DFT results

Br1 Cd1 P1 Zn1 in No. 33 / r²SCAN+rVV10 / G 13 GPa / tensile modulus 35 GPa
Ti8O15 in C2/m / DFT-r2SCAN / G 62 GPa / tensile modulus 163 GPa